Task: estimate the HSE06 result for an O vacancy with added NH near the interface of amorphous Al2O3 on amorphous SiO2 (1.2 Å into the amorphous Al2O3 from interface 1) (remark: one site in one model; the glass itself may hold the carrier; the passivant doesn't stay bonded at the defect; the defect moves or rebonds away from this site; an unsure charge correction; this method missed its lab check).
Answer: transition level above valence band of amorphous Al2O3 (+6/+4) 0.03 eV